First-principles data

We ran r2SCAN on trigonal Mn$_2$YSb$_2$ in P$\bar{3}$m1 and found that its N(E) within ~0.2 eV of E$_F$ is 0.495 states/eV per atom and its highest spin magnetic moment among all atomic sites is 3.893 μB. When Pb2BiNbO6 in Amm2 is calculated with optB86b-vdW (remark: doubtful: it includes the strain energy of another functional's geometry), the heat of formation is -1.79 eV atom⁻¹.